Q: What does r2SCAN give for monoclinic ordered Sr0.5Ca0.5I0.5Br1.5 [P21]?
A: The optical permittivity ε_opt is 3.38, the lowest optical phonon frequency at Γ is 30 cm⁻¹, the highest zone-centre vibrational frequency including the LO shift is 220 cm⁻¹ and the mean infrared-active phonon frequency is 71 cm⁻¹.

Q: What does r2SCAN give for orthorhombic TiO(SO4) [Pnma]?
A: The calculated VBM–CBM gap is 3.47 eV.

Task: estimate the PBEsol result for cubic Th3Bi4 [I-43d].
Answer: average linear CTE at 300 K from full quasi-harmonic PBEsol calculations 10.6 ×10⁻⁶ K⁻¹ and degree of cancellation of the positive part of the thermal expansion by negative-γ phonon modes at 300 K with the PBEsol functional 0.0 %

Task: estimate the r2SCAN result for LuGa5 [Cmmm].
Answer: total magnetic moment per atom 0.00 μB per atom